Calculated properties

| Formula | Case | Functional | Remark | log10 θeq of the intact molecule at 250 °C, neglecting reactions |
|---|---|---|---|---|
| NH2/NH-terminated amorphous Si3N4 (4.3 NH2/nm², 4.3 NH/nm²) | chlorotrimethylsilane adsorbed, cell footprint 1.16 nm², gas pressure set to 10 Pa | transition-state theory on r2SCAN+rVV10 | not checked against measurements; one patch of a glass that a learned potential made; the slab has a lower form | -7.5 |
| amorphous HfO2 with 6.7 OH per nm² | tricarbonyl(trimethylenemethane)ruthenium adsorbed on a full inhibitor layer of acetylacetone (enol) (bound by Hacac + OH* → C5H7O2* + H2O; 3.3 per nm²), 1.19 nm² cell, gas at 10 Pa | transition-state theory on r2SCAN+rVV10 | not checked against measurements; one patch of a glass that a learned potential made; with estimated vibrations | -9.2 |
| pristine (100) surface of TiN | tricarbonyl(1,3-cyclohexadiene)ruthenium adsorbed on a full inhibitor layer of pyridine (bound by pyridine → C5H4N* + ½ H2; 4.5 per nm²), less one molecule per cell,, cell footprint 1.78 nm², gas pressure set to 10 Pa | transition-state theory on r2SCAN+rVV10 | not checked against measurements; with estimated vibrations | -9.5 |
| bare W(110) surface | methoxo(methyl)bis(methylcyclopentadienyl)hafnium adsorbed on a full inhibitor layer of acetylacetone (enol) (bound by Hacac → C5H7O2* + ½ H2; 2.7 per nm²), cell footprint 1.48 nm², gas pressure set to 10 Pa | transition-state theory on r2SCAN+rVV10 | not checked against measurements; with estimated vibrations | -7.8 |
| bare Mo(110) surface | bis(ethylbenzene)molybdenum adsorbed on a full inhibitor layer of bis(dimethylamino)dimethylsilane (bound by SiMe2(NMe2)2 → SiC6H17N2* + ½ H2; 2.0 per nm²), cell footprint 1.54 nm², gas pressure set to 10 Pa | transition-state theory on r2SCAN+rVV10 | not checked against measurements; a structure isn't fully relaxed; with estimated vibrations | -7.0 |
| amorphous TiO2 at 4.1 OH per nm² with surface O-MoCl4* formed via O-H* + MoCl5 → O-MoCl4* + HCl | H2 adsorbed, cell footprint 1.46 nm², gas pressure set to 10 Pa | transition-state theory on optB88-vdW//r2SCAN+rVV10 | not checked against measurements; one patch of a glass that a learned potential made | -7.8 |
| OH-terminated 4H-SiC(0001) (one OH per surface Si atom) | bis(ethylcyclopentadienyl)ruthenium adsorbed, cell footprint 0.98 nm², gas pressure set to 10 Pa | transition-state theory on rev-vdW-DF2//r2SCAN+rVV10 | not checked against measurements; on the hexagonally stacked one of this polytype's two terraces | -7.7 |
| a-SiO2 slab with 4.1 surface OH per nm² | (ethylcyclopentadienyl)(pyrrolyl)ruthenium adsorbed on a full inhibitor layer of acetic acid (bound by AcOH + OH* → C2H3O2* + H2O; 3.4 per nm²), less one molecule per cell,, cell footprint 1.45 nm², gas pressure set to 10 Pa | transition-state theory on HSE06-D3(BJ)//r2SCAN+rVV10 | not checked against measurements; one patch of a glass that a learned potential made; the slab has a lower form; with estimated vibrations | -3.9 |